Computed values

1. tetragonal Y2AsN (P4/mmm), under 10 GPa pressure: PBEsol (remark: without LO-TO splitting) maximum zone-center phonon frequency (no LO-TO splitting) 331 cm^-1
2. trigonal Zr4In2CO (P-3m1): PBEsol incompressibility 134 GPa
3. orthorhombic ordered AlAs0.75Sb0.25 (Pmm2): r2SCAN+rVV10 atomic volume 24.2 Å³/atom
4. tetragonal HfPtPdZn (I-4m2): PBEsol (remark: without LO-TO splitting) maximum zone-center phonon frequency (no LO-TO splitting) 188 cm^-1